PbB$_2$O$_3$F$_2$ (P31m) | HSE06 | calculated band gap: 6.73 eV
Sc$_{12}$Co$_5$Sb (Immm) | r2SCAN | nearest neighbours (Co–Co): 2.14 Å | nearest neighbours (Sc–Co): 2.48 Å | nearest neighbours (Sc–Sb): 3.12 Å
BaLaAsO (Pmc2$_1$) | r²SCAN+SOC | valence spin splitting: 0.00 meV | valence spin splitting coefficient α: 0.28 eV Å | conduction spin splitting: 0.00 meV | conduction spin splitting coefficient α: 0.21 eV Å
Sr3Au2Si4 (C2/m) | r2SCAN | volume: 24.0 Å³ per atom
BaAu$_4$Si$_2$ (Cmmm) | r2SCAN | electrons per atom (filled shells, Ba 5p): 6.0 | band centre from the Fermi level (filled shells, Ba 5p): -13.32 eV | electrons per atom (filled shells, Au 5d): 9.7 | band centre from the Fermi level (filled shells, Au 5d): -4.85 eV | electrons per atom (filled shells, Si 3p): 3.2 | band centre from the Fermi level (filled shells, Si 3p): -3.71 eV
BaAgScF$_6$ (P-31c) | r2SCAN | calculated least direct gap: 3.70 eV
BeCrCm$_3$S$_7$ (P6$_3$) | r2SCAN | electrons per atom (filled shells, Cr 3d): 4.7 | band centre from the valence band top (filled shells, Cr 3d): -2.38 eV | electrons per atom (filled shells, Cm 6d): 1.8 | electrons per atom (filled shells, Cm 5f): 7.1 | band centre from the valence band top (filled shells, Cm 5f): -2.49 eV | electrons per atom (filled shells, S 3p): 4.6
Ru$_5$RhGa$_6$ (Immm) | r2SCAN | mean Bader charge (Ru): -0.57 e | mean Bader charge (Rh): -0.67 e | mean Bader charge (Ga): 0.59 e
Ba$_2$P$_6$O$_{17}$ (P2$_1$) | r²SCAN+SOC | valence spin splitting: 0.00 meV | conduction spin splitting: 0.00 meV
Eu$_4$MgTi$_3$O$_{12}$ (P-1) | r2SCAN | volume: 11.8 Å³ per atom
Yb$_2$IrIn$_8$ (P4/mmm) | r2SCAN | interband ε2 (0.5 eV): 68 | interband ε2 (0.75 eV): 64 | interband ε2 (1 eV): 53 | interband ε2 (1.25 eV): 49 | interband ε2 (1.5 eV): 39 | interband ε2 (2 eV): 26
CuMnIn$_4$Se$_8$ (R3m) | r²SCAN+rVV10 | shear modulus: 18.8 GPa | Young's modulus: 51.6 GPa | Poisson ratio: 0.37 | density: 5.89 g/cm³ | hydrostatic bulk modulus: 66.0 GPa | universal anisotropy index: 2.9
AlTi$_2$Te$_4$ (C2/m) | r2SCAN | magnetisation: 0.18 T | spin polarisation at Fermi level: 62 %
La$_4$Co$_4$Ga (C2/m) | r2SCAN | electrons per atom (filled shells, La 5d): 2.3 | band centre from the Fermi level (filled shells, La 5d): -1.81 eV | electrons per atom (filled shells, La 4f): 0.2 | band centre from the Fermi level (filled shells, La 4f): -1.32 eV | electrons per atom (filled shells, Co 3d): 7.8 | band centre from the Fermi level (filled shells, Co 3d): -2.06 eV
RbKSe5 (Cm) | r²SCAN+rVV10 shifted to the HSE06 gap | refractive index at long wavelengths: 2.92 | electronic permittivity: 8.51 | refractive index at 589 nm: 3.88 | birefringence at long wavelengths: 0.551 | birefringence at 589 nm: 1.135 | onset of direct absorption at 1 per μm: 1.83 eV
skutterudite TbRu4P12 | r2SCAN | unscreened plasma energy of free electrons: 1.62 eV | lowest plasmon: 21.83 eV | interband onset: 0.32 eV | sunlight absorbed by an opaque piece: 58 % | daylight through a 10 nm film: 27 % | mean interband ε2 from 800 to 2500 nm: 7.5